LDA (VWN) run on RhAg8(110) surface in I4/mmm, 12.0 Å film finished: density of states within about 0.2 eV of the Fermi energy = 0.413 states/eV per atom
PBEsol run on ordered InP0.4As0.2Sb0.4 in Cm, neutral indium vacancy (next to 2 As and 2 P), 30-atom cell, from the pure elements (remark: doubtful: it includes the strain energy of another functional's geometry) finished: formation enthalpy = 3.50 eV
PBEsol run on Ga2AlAs3(010) surface in Cc, 3.5 Å film finished: electron affinity = 3.47 eV
r²SCAN run on FeCo3Si4 in R3 finished: density of states within about 0.4 eV of the Fermi energy = 0.417 states/eV per atom, spin polarisation in the vicinity of the Fermi level = -41.62 %, largest atomic spin magnetic moment = 0.832 μ_B
PBEsol+D3(BJ) run on InAl2P3 in P3m1, zinc on the aluminum site (site 4 of 4), 1 in 16 (remark: doubtful) finished: net spin magnetization integrated over the cell = 0.493 μ_B, largest atomic spin magnetic moment = 0.060 μ_B
rev-vdW-DF2 run on HfVS2Te2 in P2/m, sheet, 1 layer finished: density of states within about 0.2 eV of the Fermi energy = 0.634 states/eV per atom, spin polarisation in the vicinity of the Fermi level = 63.73 %, largest atomic spin magnetic moment = 1.218 μ_B
SevenNet-0 (machine-learned potential) run on RuCo2Ni2 in C2/m finished: average volume per atom = 11.5 Å³ per atom
r²SCAN run on MnNi3S4 in P-43m, silver on the manganese site, 1 in 4 (remark: doubtful) finished: length of lattice vector a = 5.131 Å, ⟨dNN⟩ (dopant site, 4-fold coordination) = 2.440 Å, relative change in volume per atom = 1.411 %
r²SCAN run on HgZn2Se2Te in P3m1 finished: hole effective mass mh* harmonically averaged over directions = 0.139 m₀
r²SCAN run on L12 TiCo3 in Pm-3m, Ni substituting for Co, 1 in 24 (remark: doubtful) finished: density of states within about 0.4 eV of the Fermi energy = 0.723 states/eV per atom, spin polarisation in the vicinity of the Fermi level = -86.97 %, largest atomic spin magnetic moment = 1.401 μ_B
SevenNet-0 (machine-learned potential) run on Sc2Rh4Pt2B in I4/mmm finished: average volume per atom = 14.9 Å³ per atom
r²SCAN run on perovskite RbCaH3, yttrium on the calcium site, 12.5% Y finished: length of lattice vector a = 4.508 Å, ⟨dNN⟩ (dopant site, 6-fold coordination) = 2.198 Å, relative change in volume per atom = -0.474 %